LiF (space group Fm-3m) by MS2 → isotropic shear modulus 55.2 GPa, isotropic Young's modulus 134 GPa, isotropic Poisson's ratio 0.213, elastic constant C11 134 GPa, elastic constant C12 49.6 GPa, elastic constant C13 49.6 GPa [lab value: shear modulus = 46 GPa (polycrystal, 298 K), Young's modulus = 116 GPa (cubic, 293 K, polycrystal average from single-crystal data), Poisson's ratio = 0.216 (NaCl structure, polycrystal, 298 K, Voigt-Reuss-Hill average of single-crystal constants, from single-crystal elastic constants), C11 = 111.2 GPa (300 K), C12 = 42.4 GPa (single crystal)]